## ZnNi2O3(O2) (C2/m, No. 12)
r2SCAN meta-GGA results
remark: the magnetic order is undecided
total magnetic moment per atom: 0.25 μB/atom

## Pr4Th6H6Se15 (P63/m, No. 176)
HSE06 hybrid DFT results
remark: 4f levels left out
calculated smallest direct gap: 1.88 eV

## CsLiMg3(BF4)8 (P-3, No. 147)
r2SCAN meta-GGA results
total magnetic moment per atom: 0.00 μB/atom

## Ti3Cu4Sn4 (P-42m), (102) surface
r2SCAN meta-GGA results
remark: may be polar
surface formation energy: 1.49 J/m^2

## CuAl3PN5 (P21), (101) surface
r2SCAN meta-GGA results
surface formation energy: 1.82 J/m^2

## ordered Hf0.25Ti0.75O2 (P2/c, No. 13)
HSE06 hybrid DFT results
calculated smallest direct gap: 4.60 eV
calculated band gap with SOC: 4.48 eV
volumetric mass density: 5.85 g cm⁻³
energy above the lowest-energy combination of other phases: 40 meV atom⁻¹

## KCa4Hg2GaC16 (P3m1, No. 156)
r²SCAN+rVV10 results
atomic volume: 15.2 A^3/atom

## LiHTeO4(1 0 0) surface (Pc, No. 7)
r²SCAN+rVV10 results
remark: may be polar
surface formation energy: 0.62 J/m^2

## Cu11Hg6BeAlSn5Te24 (P1, No. 1)
HSE06 hybrid DFT results
calculated E_gap: 0.43 eV

## Ta5W17GaTe (I4mm)
r2SCAN meta-GGA results
total magnetic moment per atom: 0.00 μB/atom

## CsPtGa2 (P-3m1, No. 164)
r²SCAN+rVV10 results
total magnetic moment per atom: 0.00 μB/atom

## scheelite-type CaMoO4 (I41/a)
r²SCAN+rVV10 results
modulus of rigidity (G): 43 GPa
Young's modulus of elasticity: 110 GPa
measured: shear modulus = 40 GPa (tetragonal, single crystal, 298 K, Hill average of single-crystal constants, adiabatic, ultrasonic pulse), Young's modulus = 103 GPa

## RhPt3Sb4(0 1 3) surface (P2/m, No. 10)
r2SCAN meta-GGA results
WF: 4.74 eV

## ZrMo2C3 (P63/mmc, No. 194)
r2SCAN meta-GGA results
E_form: -0.41 eV atom⁻¹

## CaLuSi2 (P21/m, No. 11)
r2SCAN meta-GGA results
volumetric mass density: 5.24 g cm⁻³
energy above the lowest-energy combination of other phases: 73 meV atom⁻¹
cohesion energy: 4.59 eV atom⁻¹
DOS at the Fermi level: 0.47 per eV per atom

## Y3Ge2(10-10) surface (R-3, No. 148)
DFT (PBEsol) results
surface formation energy: 1.20 J/m^2

## Cu2In2Se3S (C2), (110) surface
r2SCAN meta-GGA results
surface formation energy: 0.44 J/m^2

## NaSr2AsO4 (Pmn21, No. 31)
r2SCAN meta-GGA results
modulus of rigidity (G): 39 GPa
Young's modulus of elasticity: 98 GPa

## Cr2(CN2)3 (chromium carbodiimide) (R-3c, No. 167)
r2SCAN meta-GGA results
atomic volume: 11.1 A^3/atom

## In2Zr8N9 (R-3m, No. 166)
DFT (PBEsol) results
E_form: -1.62 eV atom⁻¹

## ordered In0.5Ga0.5O (R-3m, No. 166)
r2SCAN meta-GGA results
volumetric mass density: 7.10 g cm⁻³
energy above the lowest-energy combination of other phases: 46 meV atom⁻¹
cohesion energy: 4.34 eV atom⁻¹
DOS at the Fermi level: 0.02 per eV per atom

## Gd2VO2Se2(0 0 1) surface (C2/m, No. 12)
r2SCAN meta-GGA results
VBM depth below vacuum: 3.59 eV

## Bi2O2Te (I4/mmm), (001) surface
r²SCAN+rVV10 results
surface formation energy: 0.65 J/m^2

## PdAuRe2N4 (Pmm2, No. 25)
r2SCAN meta-GGA results
total magnetic moment per atom: 0.00 μB/atom

## Co4Mn9O26 (P321, No. 150)
r²SCAN+U+rVV10 results
sliding barrier ΔE_slide: 0.23 meV/Å^2
sliding barrier ΔE_slide (larger value if there are two inequivalent gaps): 0.27 meV/Å^2

## SrNd2Ga2O7 (Cmcm, No. 63)
r2SCAN meta-GGA results
remark: 4f moments left out
total magnetic moment per atom: 0.00 μB/atom

## Bi2O3 (P-421c), interstitial Ni
the study of a defect (r²SCAN, against HSE06's band edges, with one trapped carrier's self-interaction removed) results
defect formation energy at mid-gap under the most favorable growth conditions: -0.56 eV
E_f(Ni_i) at E_F = E_VBM + E_g/2 with μ_Ni at its elemental value: -0.76 eV

## zincblende zinc polonide(2 1 1) surface
r²SCAN+rVV10 results
surface formation energy: 0.49 J/m^2

## In3Te2Se (I4/mmm), (110) surface
r²SCAN+rVV10 results
WF: 4.38 eV

## CaYAl(4 1 3) surface (P63/mmc, No. 194)
r2SCAN meta-GGA results
WF: 3.14 eV

## Ruddlesden-Popper Ba2ZrO4
r²SCAN for the defects, against the other code's G0W0 band edges results
p-type doping limit above the G0W0 VBM: 1.26 eV
depth of the n-type pinning level below the G₀W₀ quasiparticle CBM: -0.26 eV

## Ti6C5F (P-3m1, No. 164)
r2SCAN meta-GGA results
E_form: -1.17 eV atom⁻¹